First-principles data

[PBEsol + Boltzmann transport with a constant relaxation time] Bi2Ni3S2 (#12), r2SCAN structure, axes c < b < a (remark: the same calculation in r2SCAN missed its lab check on Hall coefficients for a constant mean free path): ordinary ⟨R_H⟩ (295 K, B → 0, orientation average) = 3.22 ×10⁻¹⁰ m³/C
[PBEsol + Boltzmann transport with a constant relaxation time] Al8Cu4Lu (#139), r2SCAN structure (remark: the same calculation in r2SCAN missed its lab check on Hall coefficients for a constant mean free path; a component's sign depends on the scattering that is assumed): ordinary low-field Hall coefficient R_H for B ∥ a at 295 K (negative for electrons) = 4.76 ×10⁻¹⁰ m³/C, ordinary Hall resistivity per unit field ρ_H/B at 295 K for weak B along c (negative for electron-like conduction) = 2.78 ×10⁻¹⁰ m³/C, ordinary ⟨R_H⟩ (295 K, B → 0, orientation average) = 4.10 ×10⁻¹⁰ m³/C